According to DFT (r2SCAN), KRbTiCl5 (Pmm2) (m/n superlattice, m = 2, n = 2) has a mean distance from K to its 10 nearest neighbours of 3.462 Å.